First-principles data

With LDA, we obtain for ZrHfSrBaO₆ (P2/m) (at p = 6 GPa) an effective mass of electrons of 0.48 m₀. With optB86b-vdW, we obtain for SnTiSr₂O₆ (Pmm2) (same cell size and shape as Ba₂TiSnO₆) (remark: doubtful) an effective mass of electrons of 0.39 m₀. With GGA-PBE, we obtain for Ti₃PbBa₂O₉ (P4/mmm) (at p = 5 GPa) an effective mass of electrons of 0.63 m₀. Calculations on Al₃Sc₂B₃N₈ (Pm) (at p = 8 GPa) with r²SCAN (remark: doubtful) yield an effective mass of electrons of 1.60 m₀. Calculations on Pb2ZrTiO6 (P4/mmm) (on the lattice of Ba2ZrTiO6) with GGA-PBEsol yield an effective mass of electrons of 0.27 m₀. Calculations on GeBiSbS₄ (R3m) (+1% isotropic strain within the (0001) plane) with rev-vdW-DF2 (remark: doubtful: the gap is so narrow that the bands may be inverted) yield an effective mass of electrons of 2.34 m₀. Calculations on HfGeSi₂O₈ (P3m1) (at p = 4.5 GPa) with r²SCAN yield an effective mass of electrons of 0.62 m₀. With r2SCAN+rVV10, we obtain for Sn₂Zr₂S₇Se (P3m1) an effective mass of electrons of 0.61 m₀. Calculations on Li₂H₆SeSO₁₀ (P1) (+0.8% isotropic strain within the (010) plane) with GGA-PBEsol yield an effective mass of electrons of 0.90 m₀. In experiments on HgI2 (phase not stated), the electron mass is 0.39 m_e (along c, polaron mass, at 5 K or lower, cyclotron resonance). With r2SCAN+D4, we obtain for alpha-HgI2 (P42/nmc) an effective mass of electrons of 0.21 m₀. With GGA-PBEsol, we obtain for Zr₂SrBaO₆ (Imm2) (at p = 16 GPa) an effective mass of electrons of 0.64 m₀. Calculations on Sn2PtS5Se (Cm) (+2% biaxial strain in the (100) plane) with PBE+D3(BJ) (remark: doubtful: the k-points may have missed a band edge, or a crossing of bands) yield an effective mass of electrons of 1.10 m₀.